With harmonic transition-state theory on optB88-vdW//rev-vdW-DF2, we obtain for Rh(CH2CHCHCH2)(ad) + O(ad) → Rh(ad) + CH2CHCH(CH2)O(ad) on Rh(100) (remark: the same calculation in rev-vdW-DF2 missed its lab check on barriers; an earlier saddle may be higher) a 200 °C forward rate constant per site at unit coverages, log10(k/s⁻¹) of -6.6, a 300 °C forward rate constant per site at unit coverages, log10(k/s⁻¹) of -3.3, a 400 °C forward rate constant per site at unit coverages, log10(k/s⁻¹) of -1.0 and a base-10 logarithm of the per-site reverse rate constant in s⁻¹ at 300 °C and unit coverages of 3.9.

Calculations on the reaction AlH3(N(CH3)3)* → AlH3* + N(CH3)3* on Al-terminated Al3Ti(110) precovered with 17.1 Al per nm² (supercell area of 1.4 nm²) with harmonic transition-state theory on r2SCAN+rVV10//rev-vdW-DF2 (remark: the same calculation in rev-vdW-DF2 missed its lab check on clean surfaces' barriers; may be too fast, as any rise to the separated fragments isn't counted) yield a base-10 logarithm of the forward reaction rate constant in s⁻¹ at 200 °C of 2.9, a base-10 logarithm of the forward reaction rate constant in s⁻¹ at 300 °C of 4.8, a base-10 logarithm of the forward reaction rate constant in s⁻¹ at 400 °C of 6.0 and a log10 of the reactive uptake coefficient per gas-surface collision at T = 300 °C of -3.3.

Calculations on the dissociation of adsorbed MoCl4 into adsorbed MoCl3 and Cl on Si-precovered Mo(321) (5.4 Si atoms per nm²) (supercell area of 1.11 nm²) with harmonic transition-state theory on optB88-vdW//rev-vdW-DF2 (remark: the same calculation in rev-vdW-DF2 missed its lab check on clean surfaces' barriers; it may split as it lands; may be too fast, as any rise to the separated fragments isn't counted) yield a base-10 logarithm of the forward reaction rate constant in s⁻¹ at 200 °C of 12.4, a base-10 logarithm of the forward reaction rate constant in s⁻¹ at 300 °C of 12.4 and a base-10 logarithm of the forward reaction rate constant in s⁻¹ at 400 °C of 12.5.

Calculations on the reaction Ni(CH3CH(CH2)CH3)(tmeda)Cl* + H* → Ni(tmeda)Cl* + CH3CH(CH3)CH3* on Al-terminated NiAl(100) (tmeda: tetramethylethylenediamine) with harmonic transition-state theory on RPBE//rev-vdW-DF2 (remark: a lower path, on which other bonds change too, may exist; the barrier may be far too high, as the path may not begin at the reactant's lowest pose; only an estimate, as no saddle converged) yield a 200 °C forward rate constant per site at unit coverages, log10(k/s⁻¹) of -3.2, a 300 °C forward rate constant per site at unit coverages, log10(k/s⁻¹) of -0.2, a 400 °C forward rate constant per site at unit coverages, log10(k/s⁻¹) of 1.8 and a base-10 logarithm of the per-site reverse rate constant in s⁻¹ at 300 °C and unit coverages of -25.6.

With harmonic transition-state theory on optB88-vdW//rev-vdW-DF2, we obtain for the elementary step HCHO* → HCO* + H* on Ir(111) precovered with 1.9 cyclopentadienyl groups per nm² (supercell area of 1.61 nm²) (remark: the same calculation in rev-vdW-DF2 missed its lab check on clean surfaces' barriers; the layer has a lower arrangement that the search missed; the saddle is mainly another motion than the bond's breaking) a base-10 logarithm of the forward reaction rate constant in s⁻¹ at 200 °C of 11.6, a base-10 logarithm of the forward reaction rate constant in s⁻¹ at 300 °C of 11.9, a base-10 logarithm of the forward reaction rate constant in s⁻¹ at 400 °C of 12.0 and a base-10 logarithm of the per-site reverse rate constant in s⁻¹ at 300 °C and unit coverages of 5.6.

With harmonic transition-state theory on r2SCAN+rVV10//rev-vdW-DF2, we obtain for dissociation of adsorbed SiH3Cl into SiH2Cl* and H* on the Co/Si-terminated (100) surface of CoSi at a Cp precoverage of 1.9 nm⁻² (supercell area of 1.56 nm²) (remark: the same calculation in rev-vdW-DF2 missed its lab check on clean surfaces' barriers; it may split as it lands; the slab's lower magnetic state isn't used) a base-10 logarithm of the forward reaction rate constant in s⁻¹ at 200 °C of 8.4, a base-10 logarithm of the forward reaction rate constant in s⁻¹ at 300 °C of 9.3 and a base-10 logarithm of the forward reaction rate constant in s⁻¹ at 400 °C of 10.0.

With harmonic transition-state theory on r2SCAN+rVV10//rev-vdW-DF2, we obtain for the reaction CH3O* → HCHO* + H* on Al/Cu-terminated η2-CuAl(001) (axes b < c < a) (remark: the same calculation in rev-vdW-DF2 missed its lab check on barriers) a base-10 logarithm of the forward reaction rate constant in s⁻¹ at 200 °C of -1.0, a base-10 logarithm of the forward reaction rate constant in s⁻¹ at 300 °C of 1.4, a base-10 logarithm of the forward reaction rate constant in s⁻¹ at 400 °C of 3.0 and a base-10 logarithm of the per-site reverse rate constant in s⁻¹ at 300 °C and unit coverages of 4.6.

Calculations on the reaction Ru(dmbd)(CO)3* → Ru(dmbd)(CO)2* + CO* on Ru(10-15) precovered with 1.2 dmbd per nm² (1.69 nm² cell, dmbd: 2,3-dimethylbutadiene) with harmonic transition-state theory on rev-vdW-DF2 (remark: this method missed its lab check on clean surfaces' barriers; an adsorbed state may be short-lived; only an estimate, as no saddle converged; may be too fast, as any rise to the separated fragments isn't counted) yield a base-10 logarithm of the forward reaction rate constant in s⁻¹ at 200 °C of 7.9, a base-10 logarithm of the forward reaction rate constant in s⁻¹ at 300 °C of 8.6 and a base-10 logarithm of the forward reaction rate constant in s⁻¹ at 400 °C of 9.0.

Calculations on Al(CH3)Cl2* → AlCl2* + CH3* on the Al/Cu-terminated θ-CuAl2(101) surface with harmonic transition-state theory on optB88-vdW//rev-vdW-DF2 (remark: the same calculation in rev-vdW-DF2 missed its lab check on barriers) yield a base-10 logarithm of the forward reaction rate constant in s⁻¹ at 200 °C of 6.6, a base-10 logarithm of the forward reaction rate constant in s⁻¹ at 300 °C of 7.6, a base-10 logarithm of the forward reaction rate constant in s⁻¹ at 400 °C of 8.3, a base-10 logarithm of the per-site reverse rate constant in s⁻¹ at 300 °C and unit coverages of 9.1 and a log10 of the reactive uptake coefficient per gas-surface collision at T = 300 °C of 0.0.

With harmonic transition-state theory on rev-vdW-DF2, we obtain for the elementary step CNH* → CN* + H* on D0₂₃-type ZrAl3(110) with Al termination (remark: this method missed its lab check on barriers) a base-10 logarithm of the forward reaction rate constant in s⁻¹ at 200 °C of 5.3, a base-10 logarithm of the forward reaction rate constant in s⁻¹ at 300 °C of 6.8, a base-10 logarithm of the forward reaction rate constant in s⁻¹ at 400 °C of 7.9 and a base-10 logarithm of the per-site reverse rate constant in s⁻¹ at 300 °C and unit coverages of 2.1.

With harmonic transition-state theory on r2SCAN+rVV10//rev-vdW-DF2, we obtain for SiCl4* → SiCl3* + Cl* on Si-terminated CoSi2(111) with 9.0 Cl nm⁻² preadsorbed (supercell area of 1.12 nm²) (remark: the same calculation in rev-vdW-DF2 missed its lab check on clean surfaces' barriers; the surface itself rearranges; the barrier may be too high, as the path starts above the reactants' lowest state; the saddle has no imaginary mode on a rigid slab; the layer rearranges into a higher form than its reference, and a lower one may exist; may include a further rebuilding of the surface; the saddle is mainly another motion than the bond's breaking; may be too fast, as any rise to the separated fragments isn't counted) a base-10 logarithm of the forward reaction rate constant in s⁻¹ at 200 °C of -30.9, a base-10 logarithm of the forward reaction rate constant in s⁻¹ at 300 °C of -23.5 and a base-10 logarithm of the forward reaction rate constant in s⁻¹ at 400 °C of -18.2.

Calculations on the reaction Hf(CH3O)(MeCp)2(CH3)(NH)* + H* → Hf(CH3O)(MeCp)2(NH)* + CH4* on Hf/N-terminated HfN(100) with harmonic transition-state theory on r2SCAN+rVV10//rev-vdW-DF2 (remark: the same calculation in rev-vdW-DF2 missed its lab check on barriers; a much lower path may exist) yield a 200 °C forward rate constant per site at unit coverages, log10(k/s⁻¹) of -12.9, a 300 °C forward rate constant per site at unit coverages, log10(k/s⁻¹) of -8.3, a 400 °C forward rate constant per site at unit coverages, log10(k/s⁻¹) of -5.0 and a base-10 logarithm of the per-site reverse rate constant in s⁻¹ at 300 °C and unit coverages of -14.4.

With harmonic transition-state theory on r2SCAN+rVV10//rev-vdW-DF2, we obtain for scission of surface-bound CH2C(C)CH into surface-bound CH2CC and CH on the Al/Ru termination of RuAl(110) (remark: the same calculation in rev-vdW-DF2 missed its lab check on barriers; the slab's lower magnetic state isn't used) a base-10 logarithm of the forward reaction rate constant in s⁻¹ at 200 °C of 9.1, a base-10 logarithm of the forward reaction rate constant in s⁻¹ at 300 °C of 9.8, a base-10 logarithm of the forward reaction rate constant in s⁻¹ at 400 °C of 10.4 and a base-10 logarithm of the per-site reverse rate constant in s⁻¹ at 300 °C and unit coverages of 3.4.

Calculations on the surface reaction SiH2Br2_ads → SiH2Br_ads + Br_ads on C54-type TiSi2(131) terminated by both Si and Ti atoms (axis convention a < b < c) with harmonic transition-state theory on optB88-vdW//rev-vdW-DF2 (remark: the same calculation in rev-vdW-DF2 missed its lab check on barriers; an adsorbate has partly split; it probably has a faster way to split) yield a base-10 logarithm of the forward reaction rate constant in s⁻¹ at 200 °C of 11.3, a base-10 logarithm of the forward reaction rate constant in s⁻¹ at 300 °C of 11.5 and a base-10 logarithm of the forward reaction rate constant in s⁻¹ at 400 °C of 11.7.

With harmonic transition-state theory on rev-vdW-DF2, we obtain for the reaction CH3C(CH)O* + O* → CH3C(C)O* + OH* on Pt(111) (remark: this method missed its lab check on barriers; a lower path, on which other bonds change too, may exist) a 200 °C forward rate constant per site at unit coverages, log10(k/s⁻¹) of -0.2, a 300 °C forward rate constant per site at unit coverages, log10(k/s⁻¹) of 2.2, a 400 °C forward rate constant per site at unit coverages, log10(k/s⁻¹) of 3.9 and a base-10 logarithm of the per-site reverse rate constant in s⁻¹ at 300 °C and unit coverages of -0.2.

Calculations on cyclo[CH2CH2CH2CH2CH](ads) → cyclo[CH2CH2CH2CHCH](ads) + H(ads) on Mo/Si-terminated MoSi2(110) (tetragonal phase) with harmonic transition-state theory on rev-vdW-DF2 (remark: this method missed its lab check on barriers; only an estimate, as no saddle converged) yield a base-10 logarithm of the forward reaction rate constant in s⁻¹ at 200 °C of 8.4, a base-10 logarithm of the forward reaction rate constant in s⁻¹ at 300 °C of 9.2, a base-10 logarithm of the forward reaction rate constant in s⁻¹ at 400 °C of 9.8 and a base-10 logarithm of the per-site reverse rate constant in s⁻¹ at 300 °C and unit coverages of 7.9.

Calculations on the reaction NiCp(NO)* → Ni(cyclo[CCHCHCHCH])(NO)* + H* on Ni/Si-terminated NiSi(111) precovered with 5.2 Cl per nm² (1.16 nm² cell) with harmonic transition-state theory on rev-vdW-DF2 (remark: this method missed its lab check on clean surfaces' barriers; the layer rearranges into a higher form than its reference, and a lower one may exist; the barrier may be too high, as the path starts above the reactants' lowest state; the search may have missed a lower arrangement of the layer; may be too fast, as any rise to the separated fragments isn't counted) yield a base-10 logarithm of the forward reaction rate constant in s⁻¹ at 200 °C of -10.6, a base-10 logarithm of the forward reaction rate constant in s⁻¹ at 300 °C of -6.4 and a base-10 logarithm of the forward reaction rate constant in s⁻¹ at 400 °C of -3.5.

Calculations on the dissociation of adsorbed CCHCC into adsorbed CCHC and adsorbed carbon on the Si-terminated HfSi(210) surface (axis setting b < c < a) with harmonic transition-state theory on rev-vdW-DF2 (remark: this method missed its lab check on barriers) yield a base-10 logarithm of the forward reaction rate constant in s⁻¹ at 200 °C of 0.0, a base-10 logarithm of the forward reaction rate constant in s⁻¹ at 300 °C of 2.3 and a base-10 logarithm of the forward reaction rate constant in s⁻¹ at 400 °C of 3.9.

Calculations on dissociation of adsorbed RuCl2(CO)3 into RuCl(CO)3* and Cl* on the Ru/Si-terminated (110) surface of CsCl-type RuSi at a Cl precoverage of 5.1 nm⁻² (supercell area of 0.97 nm²) with harmonic transition-state theory on optB88-vdW//rev-vdW-DF2 (remark: the same calculation in rev-vdW-DF2 missed its lab check on clean surfaces' barriers; the surface itself rearranges; an adsorbed state may be short-lived; the layer rearranges into a higher form than its reference, and a lower one may exist; may be too fast, as any rise to the separated fragments isn't counted) yield a base-10 logarithm of the forward reaction rate constant in s⁻¹ at 200 °C of 10.0, a base-10 logarithm of the forward reaction rate constant in s⁻¹ at 300 °C of 10.6 and a base-10 logarithm of the forward reaction rate constant in s⁻¹ at 400 °C of 11.0.